Formula	Case	Method	Remark	Result
SiO2 on Si(111)	Si dangling bond (backed by three Si, a centre of the Pb family) near the interface, 0.8 Å into the Si from interface 2	HSE06	one site in one model; this method failed its lab check	vertical charge transition level above the Si VBM (charge 0 → -1) 1.34 eV; E(q = -1, geometry of q = 0) − E(q = -1, relaxed geometry) 0.39 eV; vertical charge transition level above the Si VBM (charge -1 → 0) 0.45 eV; E(q = 0, geometry of q = -1) − E(q = 0, relaxed geometry) 0.51 eV; configuration-coordinate difference ΔQ between the 0 and -1 charge states 3.1 amu^½ Å
oxygen vacancy near the HfO2/Si(001) interface	3.2 Å into the amorphous HfO2 from interface 2, the lower (001) face of Si against HfO2, at a site bonded to 3 Hf	HSE06	one site in one model; not converged with the cell's size; a lower structure may be missing; this method missed its lab check	vertical charge transition level above the Si VBM (charge +2 → +1) 1.36 eV; E(q = +1, geometry of q = +2) − E(q = +1, relaxed geometry) 1.05 eV; configuration-coordinate difference ΔQ between the +2 and +1 charge states 5.7 amu^½ Å